Calculations on WSiC2 in P3m1 (+0.5% biaxial strain in the (0001) plane) with LDA (remark: doubtful: the average over energy may be far from the value at the Fermi level itself, and can even change the other way) yield a mean density of states in a window of roughly ±0.2 eV centred on E<sub>F</sub> of 0.348 states/eV per atom.

With optB88-vdW, we obtain for Zn3P2 in Pn-3m a mean density of states in a window of roughly ±0.2 eV centred on E<sub>F</sub> of 0.131 states/eV per atom.

With GGA-PBEsol, we obtain for tetragonal AgInV<sub>2</sub>O<sub>6</sub> in P4/mmm (at 16 GPa) a mean density of states in a window of roughly ±0.2 eV centred on E<sub>F</sub> of 0.391 states/eV per atom and a spin polarisation of the electronic states near the Fermi level of -2.20 %.

With optB88-vdW, we obtain for tetragonal Pt<sub>5</sub>HgP in P4/mmm a mean density of states in a window of roughly ±0.2 eV centred on E<sub>F</sub> of 0.442 states/eV per atom.

With optB88-vdW, we obtain for monoclinic LaAu<sub>3</sub>SiAl in P2/m a mean density of states in a window of roughly ±0.2 eV centred on E<sub>F</sub> of 0.393 states/eV per atom.

With r²SCAN, we obtain for orthorhombic PtPdSi<sub>2</sub> in Pmn2<sub>1</sub> (+3% uniaxial strain along [010]) a mean density of states in a window of roughly ±0.2 eV centred on E<sub>F</sub> of 0.233 states/eV per atom, an E<sub>strain</sub> of 7.198 meV/atom and a uniaxial tensile stress (negative in compression) of 4.897 GPa.

Calculations on trigonal HfTaNbC<sub>3</sub> in P3m1 with vdW-DF yield a mean density of states in a window of roughly ±0.2 eV centred on E<sub>F</sub> of 0.277 states/eV per atom.

With GGA-PBEsol, we obtain for monoclinic CoNiGeSi in P2<sub>1</sub> a mean density of states in a window of roughly ±0.2 eV centred on E<sub>F</sub> of 0.442 states/eV per atom.

Calculations on orthorhombic RhAl<sub>7</sub> in Pmmm with GGA-PBEsol yield a mean density of states in a window of roughly ±0.2 eV centred on E<sub>F</sub> of 0.319 states/eV per atom.

With vdW-DF, we obtain for C15 MgZn<sub>2</sub> a mean density of states in a window of roughly ±0.2 eV centred on E<sub>F</sub> of 0.237 states/eV per atom.

Calculations on orthorhombic ordered Hf<sub>0.5</sub>Ti<sub>0.5</sub> in Cmmm with GGA-PBE yield a mean density of states in a window of roughly ±0.2 eV centred on E<sub>F</sub> of 1.942 states/eV per atom.

With GGA-PBEsol, we obtain for Ti3Zn in Pmm2 (-1.5% biaxial strain in the (001) plane) a mean density of states in a window of roughly ±0.2 eV centred on E<sub>F</sub> of 1.061 states/eV per atom, an average electron speed at the Fermi level of 1.578 10⁵ m/s, an E<sub>strain</sub> of 5.595 meV/atom and an average in-plane stress (σ<sub>xx</sub> + σ<sub>yy</sub>)/2 (tensile > 0) of -2.989 GPa.